Simulation summary

- trigonal Al2Mg2Se3Te2 (P-3m1, #164), isolated sheet, N = 2 layers: HISS valence band maximum below the vacuum level 5.92 eV
- Ba2InGa3 (Fmmm), neutral In vacancy, 24-atom cell: TASK DOS within ~0.4 eV of EF 0.435 states/eV per atom